DFT results

- Al5 Ni1 Pd4 (P4/mmm, no. 123): LDA (VWN) density of states within about 0.2 eV of the Fermi level 0.331 states/eV per atom